Calculated properties

Sc4PdGa3 (Pmm2) | r2SCAN | elastic constant (C11) 103 GPa | elastic constant (C12) 79.8 GPa | elastic constant (C13) 57.9 GPa | elastic constant (C22) 147 GPa | elastic constant (C23) 57.1 GPa | elastic constant (C33) 174 GPa
Y3VO5(OH)3 (P2_1/m) | r2SCAN+U | mean electron effective mass 5.50 electron masses
YScMg6 (P4/mmm) | r2SCAN | elastic constant (C11) 49.5 GPa | elastic constant (C12) 42.6 GPa | elastic constant (C13) 39.7 GPa | elastic constant (C33) 48.1 GPa | elastic constant (C44) 44.8 GPa | elastic constant (C66) 39.9 GPa
La6CTe5 (C2/m) | r2SCAN+rVV10 | shear modulus 30.4 GPa | Young's modulus 78.1 GPa | Poisson ratio 0.28 | density 6.50 g/cm³ | hydrostatic bulk modulus 60.4 GPa | universal anisotropy index 1.8
Sc3IrO (R-3c) | r2SCAN | states at Fermi level with spin-orbit coupling 0.87 per eV per atom | cohesive energy with spin-orbit coupling 6.05 eV/atom
MnCr2WO8 (Cmmm) | r2SCAN+U | elastic constant (C44) 108 GPa | elastic constant (C55) 160 GPa | elastic constant (C66) 41.6 GPa
Sc4Ag3Au2 (P-3m1) | r2SCAN | nearest neighbours (Ag–Ag) 2.74 Å | nearest neighbours (Sc–Au) 2.77 Å | nearest neighbours (Sc–Ag) 2.95 Å
CaScO(AsO4) (C2/c) | r2SCAN | quadrupole coupling size (Sc) 61.8 MHz | highest NQR line (Sc) 13.2 MHz | field gradient Vzz (As) 1.84 ×10²¹ V/m² | field gradient's asymmetry (As) 0.81 | quadrupole coupling size (As) 13.8 MHz | highest NQR line (As) 7.61 MHz
DyPtF7 (P2_1/c) | r2SCAN | mean Bader charge (Dy) 2.43 e | mean Bader charge (Pt) 2.11 e | mean Bader charge (F) -0.65 e
Sc8C3NS4 (R-3m) | r2SCAN | volume 15.0 Å³ per atom
Cr(BF4)Cl (C2/m) | r2SCAN+U+rVV10 | electron mass (at 8° from the normal to the bc plane) 11 m_e | electron mass (at 8° from c) 18 m_e
Ca2Cu3AgGe4 (P-4m2) | r2SCAN | electrons per atom (filled shells, Cu 3d) 9.7 | band centre from the Fermi level (filled shells, Cu 3d) -3.40 eV | electrons per atom (filled shells, Ag 4d) 9.7 | band centre from the Fermi level (filled shells, Ag 4d) -5.41 eV | electrons per atom (filled shells, Ge 4s) 1.6 | band centre from the Fermi level (filled shells, Ge 4s) -8.53 eV